According to r2SCAN, the (111) facet of Ti2TcFe (space group P4/mmm) has a WF of 4.0 eV.

At the r2SCAN level, the (211) surface of Cr2Si (space group I4/mcm) shows a WF of 4.5 eV.

At the r2SCAN level, the (001) surface of Sc7Hg4B12 (space group R-3m) shows a WF of 4.4 eV.

According to LDA, the (112) surface of Ni5Be4Si2 (space group Immm) (no spin) has a WF of 4.9 eV.

According to r2SCAN, the (210) facet of NiPtBe2 (space group Fm-3m) (no spin) has a WF of 4.7 eV.

At the r2SCAN level, the (11-21) facet of Fe3GaGe2 (space group P6/mmm) shows a WF of 4.5 eV.

According to r2SCAN, the (0001) facet of NaTa2N3 (space group P63/mmc) has a WF of 2.4 eV.

At the r2SCAN level, the (211) facet of NiZnAs (space group P4/nmm) (no spin) shows a WF of 4.7 eV.

According to r2SCAN, the (001) facet of α-molybdenum monoboride has a WF of 4.6 eV.

According to PBEsol, the (211) facet of perovskite-type YRh3B has a WF of 4.1 eV.

At the r2SCAN level, the (001) facet of W2Re (space group C2/m) shows a WF of 5.0 eV.

At the r2SCAN level, the (011) facet of Sc2Hf3Ge4 (space group Pnma) shows a WF of 4.1 eV.